DFT results

monoclinic hafnium oxide [P2₁/c], complex of the oxygen vacancy and a silicon substitutional on hafnium / HSE06 hybrid DFT / binding energy (positive if they attract) (Si_Hf(0) + v_O(+2) → Si_Hf–v_O(+2)) 1.20 eV / binding energy (positive if they attract) (Si_Hf(0) + v_O(0) → Si_Hf–v_O(0)) 0.84 eV / binding energy (positive if they attract) (Si_Hf(-1) + v_O(0) → Si_Hf–v_O(-1)) 0.99 eV